Computed values

1. Ca<sub>3</sub>Ni<sub>2</sub>As<sub>3</sub> [Cmcm, No. 63], (0 1 0)-oriented surface: the study of adsorption in BEEF-vdW (on RPBE's structures) σ<sub>BEEF</sub>-vdW(ΔE<sub>ads</sub>(H)) 0.08 eV, σ<sub>BEEF</sub>-vdW(ΔE<sub>ads</sub>(S)) 0.16 eV, BEEF-vdW error estimate for the adsorption energy of hydrogen relative to that of sulfur 0.15 eV